Calculations on the etch step (*Si)2CCl2 + HCl(g) → (*Si)CHCl2 + *SiCl (HCl breaking the C-Si back bond; once the site has reacted with 1 Cl2; C in place of the reacting Si atom) on Cl/Si(100)-(2×1) with Cl-Si-Si-Cl dimers (1.18 nm² surface cell) with HSE06-D3(BJ)//r2SCAN+rVV10 (remark: not checked against measurements; includes the strain of a crowded layer) yield an adsorption energy before reaction (negative if bound) of -0.17 eV and a reaction energy (from the separated reactants to the product) of -0.68 eV.

Calculations on the aqueous cleavage of the Si-N bond of Si(OSiH3)2(OH)-NHSiH3 (a cluster model of silicon oxynitride) by HF (3 further explicit waters, etchant at 1 mol/L, associative path) with ωB97M-V/SMD//B3LYP-D4 (remark: this method missed its lab check) yield an electronic energy of the reactant complex relative to the separated reactants of -28.5 kJ/mol, an electronic energy of the first transition state relative to the separated reactants (Si-F forms and H transfer) of -11.0 kJ/mol, an electronic energy of the first intermediate relative to the separated reactants (adduct) of -33.0 kJ/mol, an electronic energy of the second transition state relative to the separated reactants (H transfer) of -27.5 kJ/mol, an electronic energy of the second intermediate relative to the separated reactants (adduct) of -78.8 kJ/mol and an electronic energy of the third transition state relative to the separated reactants (Si-N breaks) of -62.6 kJ/mol.